intermetallic BaPt₂ZnGa in I-4m2; r2SCAN; average partial charge on barium by Bader partitioning: 1.31 e; average partial charge on platinum by Bader partitioning: -1.14 e; average partial charge on zinc by Bader partitioning: 0.44 e; average partial charge on gallium by Bader partitioning: 0.53 e
Hf3Co2Rh in Cmmm; r2SCAN; average partial charge on hafnium by Bader partitioning: 1.45 e; average partial charge on cobalt by Bader partitioning: -1.25 e; average partial charge on rhodium by Bader partitioning: -1.84 e